diffusion of the Si vacancy along the coincidence interface of Si-terminated NiSi2(111) with N-terminated TiN(111), 7:12 supercell match, relative rotation 10.9°, with the strain (-2.8% and -2.8%) applied to TiN by RPBE (remark: the same calculation in r2SCAN missed its lab check; an idealized interface) => migration barrier along [-101] 1.19 eV, migration barrier along [1-21] 1.19 eV, excess migration barrier over bulk for the easiest direction -0.01 eV, migration barrier in the easiest direction minus the bulk's, plus the segregation energy -0.23 eV
AlSc in Pm-3m, vacancy-mediated migration of Li, occupying the Al lattice site, associated with a missing Al atom by optB86b-vdW on r²SCAN geometries (remark: not checked against measurements; the whole cell distorts, so it may depend on the cell's size; an upper bound; activation energies built on it missed their lab check) => 3D migration barrier 2.63 eV, highest saddle-point energy for solute jumps, relative to the most stable solute–vacancy pair 1.80 eV
Ta2C in P-3m1, Pt migration by the vacancy mechanism, on Ta's site, paired with a vacancy of Ta by optB86b-vdW on r²SCAN geometries (remark: not checked against measurements; activation energies built on it missed their lab check) => in-plane migration barrier, (001) plane 2.85 eV, upper bound on the barrier to 3D long-range migration, E_m 5.55 eV, highest saddle-point energy for solute jumps, relative to the most stable solute–vacancy pair 1.90 eV
osmium in P63/mmc, vacancy-mediated migration of Ta, occupying the Os lattice site, associated with a missing Os atom by PBEsol on r²SCAN geometries (remark: not checked against measurements) => in-plane migration barrier, (001) plane 3.25 eV, upper bound on the barrier to 3D long-range migration, E_m 3.39 eV, highest saddle-point energy for solute jumps, relative to the most stable solute–vacancy pair 2.25 eV, solute–vacancy binding energy (positive = attractive) 0.17 eV
titanium silicon carbide in P63/mmc, vacancy-mediated migration of K, occupying the Si lattice site, associated with a missing Si atom by optB86b-vdW on r²SCAN geometries (remark: not checked against measurements; activation energies built on it missed their lab check) => in-plane migration barrier, (001) plane 0.91 eV, highest saddle-point energy for solute jumps, relative to the most stable solute–vacancy pair 0.55 eV
tantalum diboride in P6/mmm, vacancy-mediated migration of Rh, occupying the Ta lattice site, associated with a missing Ta atom by optB86b-vdW on r²SCAN geometries (remark: not checked against measurements; activation energies built on it missed their lab check) => in-plane migration barrier, (001) plane 4.56 eV, upper bound on the barrier to 3D long-range migration, E_m 7.66 eV, highest saddle-point energy for solute jumps, relative to the most stable solute–vacancy pair 1.38 eV
diffusion of the pair of substitutional Ni and a vacancy on Ti sites in bulk C54 TiSi2 by DFT-PBEsol (remark: not checked against measurements) => migration energy barrier 4.05 eV
diffusion of the pair of substitutional P and a vacancy on Si sites in bulk tetragonal WSi2 by DFT-PBEsol (remark: the same calculation in r2SCAN missed its lab check) => migration energy barrier 0.96 eV
gold in Fm-3m, vacancy-mediated migration of Cr, occupying the Au lattice site, associated with a missing Au atom by DFT-r2SCAN (remark: not checked against measurements) => 3D migration barrier 0.81 eV, highest saddle-point energy for solute jumps, relative to the most stable solute–vacancy pair 0.81 eV, solute–vacancy binding energy (positive = attractive) 0.01 eV
diffusion of the pair of substitutional Sn and a vacancy on Al sites along the (211) twin boundary in θ-CuAl2 by DFT-PBEsol (remark: not checked against measurements; a lower path may exist) => migration barrier along [01-1] 1.19 eV, in-plane diffusion barrier normal to [01-1] 1.19 eV, excess migration barrier over bulk for the easiest direction 0.47 eV, migration barrier in the easiest direction minus the bulk's, plus the segregation energy -0.27 eV
ruthenium aluminide in Pm-3m, vacancy-mediated migration of Rh, occupying the Ru lattice site, associated with a missing Ru atom by RPBE on r²SCAN geometries (remark: not checked against measurements; activation energies built on it missed their lab check) => 3D migration barrier 2.10 eV, highest saddle-point energy for solute jumps, relative to the most stable solute–vacancy pair 2.02 eV
cobalt disilicide in Fm-3m, vacancy-mediated migration of Y, occupying the Co lattice site, associated with a missing Co atom by PBEsol on r²SCAN geometries (remark: not checked against measurements; activation energies built on it missed their lab check) => 3D migration barrier 2.76 eV, highest saddle-point energy for solute jumps, relative to the most stable solute–vacancy pair 2.81 eV